trigonal Ga3 N1 P1 Sb1 in P3m1 | PET-MAD-S 1.6 (machine-learned potential) | shear modulus (VRH average): 28.68 GPa | Young's modulus (Voigt–Reuss–Hill average): 76.40 GPa | elastic stiffness constant C11: 101.8 GPa | elastic stiffness constant C12: 63.12 GPa | elastic stiffness constant C13: 49.39 GPa | elastic stiffness constant C33: 162.2 GPa
tetragonal As4 Cd1 Ga1 In1 Si1 in I4̄ | PET-OMat-S (machine-learned potential) | shear modulus (VRH average): 30.47 GPa | Young's modulus (Voigt–Reuss–Hill average): 77.19 GPa | maximum phonon frequency at Γ (simulation cell): 355.7 cm⁻¹ | mixing enthalpy with respect to I4̄2m CdIn₂SiAs₄ and I4̄2m CdGa₂SiAs₄: -0.808 meV atom⁻¹ | νH: 0.267 | polycrystalline longitudinal sound velocity: 4.356 km s⁻¹